Calculated properties

| compound | space group | method | result | experiment |
|---|---|---|---|---|
| ε-FeSi | P213 | r2SCAN+rVV10 | ρ 6.45 g/cm3; decomposition energy ΔE_d (compound minus competing phases) -26 meV/atom; crystal binding energy relative to isolated atoms 5.17 eV per atom; Fermi-level density of states 0.57 per eV per atom | density 6.1 g/cm³ (cubic, 298 K) |
| SnCa3N | Pm-3m | GGA-PBE | heat of formation -0.80 eV per atom | - |
| Zn2BeP2 | P4_2/nmc | HSE06 hybrid DFT | theoretical bandgap energy 1.13 eV | - |
| strontium fluoroberyllate | I4_1/amd | r2SCAN0 | cell volume per atom 13.6 Å^3/atom | - |
| Hf11Ge5O32 | P-4 | r2SCAN meta-GGA | theoretical E_g^SOC 4.84 eV | - |
| CuMn2S3 | Cmc21 | r2SCAN meta-GGA | total magnetic moment per atom 0.00 Bohr magnetons per atom | - |
| RbBaNb2S6 | P-3m1 | r2SCAN meta-GGA | total magnetic moment per atom 0.00 Bohr magnetons per atom | - |
| AuCs2OBr | C222_1 | HSE06 hybrid DFT | theoretical bandgap energy 2.80 eV | - |